Simulation summary

compound & symmetry & case & method & result \\
\hline
AsTe & Fm-3m & +3.6% [001]/[110] shear strain & HSE06 & density of states within about 0.2 eV of the Fermi level 0.471 states/eV per atom; mean Fermi velocity 16.34 10⁵ m/s \\
Al3Cu2Pt & P4/mmm & - & PBEsol & density of states within about 0.2 eV of the Fermi level 0.247 states/eV per atom \\